DFT results

Task: estimate the DFT (r2SCAN) result for orthorhombic gallium vanadate in No. 63.
Answer: hole mass (harmonic mean over directions) 1.792 m_e

Q: What does DFT (r2SCAN) give for double perovskite Ba2MgTeO6 (remark: doubtful)?
A: The hole mass (harmonic mean over directions) is 1.289 m_e.

Q: What does DFT (r2SCAN) give for tetragonal Cs3RbPd2H8 in No. 81 (remark: doubtful)?
A: The hole mass (harmonic mean over directions) is 8.324 m_e.

Task: estimate the r2SCAN+rVV10 result for orthorhombic Mg2PtO4 in No. 55 (remark: doubtful).
Answer: hole mass (harmonic mean over directions) 2.796 m_e

Q: What does MS0 give for trigonal HgPbS in No. 156?
A: The hole mass (harmonic mean over directions) is 0.654 m_e.

Q: What does r2SCAN+SOC give for Li3Lu2ScPt3Si3 in Imm2 (remark: doubtful)?
A: The hole mass (harmonic mean over directions) is 0.353 m_e.

Q: What does DFT-PBEsol give for tetragonal Cd2HgZnS4 in No. 115?
A: The hole mass (harmonic mean over directions) is 0.225 m_e, the shear modulus (Hill average) is 19.98 GPa, the Young's modulus (Hill average) is 54.37 GPa, the elastic constant C11 is 96.88 GPa and the elastic constant C12 is 38.48 GPa.

Q: What does MS2 give for monoclinic PbMg2SeTe2 in No. 8?
A: The hole mass (harmonic mean over directions) is 0.800 m_e.

Q: What does HISS give for triclinic MnHfF6 in No. 2 (remark: doubtful)?
A: The hole mass (harmonic mean over directions) is 1.629 m_e, the highest zone-centre vibration of the computed cell is 662.8 cm⁻¹ and the largest spin moment on one atom is 4.504 μB.

Task: estimate the hybrid DFT (HSE06) result for rhombohedral LuSc3O6 in No. 146 (remark: doubtful).
Answer: hole mass (harmonic mean over directions) 1.276 m_e

Task: estimate the DFT-PBEsol result for rhombohedral CaAl2TiO6 in No. 146 (remark: doubtful).
Answer: hole mass (harmonic mean over directions) 2.041 m_e

Task: estimate the DFT (r2SCAN) result for orthorhombic Al2NP in No. 26.
Answer: hole mass (harmonic mean over directions) 0.448 m_e

Q: What does MGGAC give for cubic B4AsP3 in No. 215?
A: The hole mass (harmonic mean over directions) is 0.276 m_e.

Q: What does DFT (LDA) give for rhombohedral ScInAl2N4 in No. 166?
A: The hole mass (harmonic mean over directions) is 0.703 m_e.

Q: What does SG4 give for CaPbHf2O6 in Imm2?
A: The hole mass (harmonic mean over directions) is 1.669 m_e.

Task: estimate the AM05 result for YSbO4 in I41/a (remark: doubtful).
Answer: hole mass (harmonic mean over directions) 4.649 m_e

Q: What does DFT-PBEsol give for rhombohedral Li4Ge4AsP3 in No. 160?
A: The hole mass (harmonic mean over directions) is 0.433 m_e, the shear modulus (Hill average) is 26.48 GPa, the Young's modulus (Hill average) is 64.57 GPa, the elastic constant C11 is 116.6 GPa, the elastic constant C12 is 25.67 GPa and the elastic constant C13 is 20.28 GPa.

Task: estimate the DFT-PBEsol result for tetragonal Cs2Li2SeTe in No. 99.
Answer: hole mass (harmonic mean over directions) 0.800 m_e, shear modulus (Hill average) 11.20 GPa, Young's modulus (Hill average) 28.01 GPa, elastic constant C11 36.28 GPa and elastic constant C12 8.50 GPa

Q: What does DFT (r2SCAN) give for tetragonal CsRbCa2AsSb in No. 99 (remark: doubtful)?
A: The hole mass (harmonic mean over directions) is 3.555 m_e.

Task: estimate the AM05 result for Al2SiTe in I-42d.
Answer: hole mass (harmonic mean over directions) 0.246 m_e

Task: estimate the r2SCAN+D4 result for hexagonal Ca3BBiO3 in No. 194.
Answer: hole mass (harmonic mean over directions) 0.543 m_e

Task: estimate the DFT (LDA) result for orthorhombic Rb3NbO4 in No. 44.
Answer: hole mass (harmonic mean over directions) 3.006 m_e

Task: estimate the rVV10 result for trigonal Hf4ZrS6Se4 in No. 156.
Answer: hole mass (harmonic mean over directions) 0.321 m_e

Q: What does DFT (r2SCAN) give for orthorhombic Y2InTaO7 in No. 40 (remark: doubtful)?
A: The hole mass (harmonic mean over directions) is 2.193 m_e.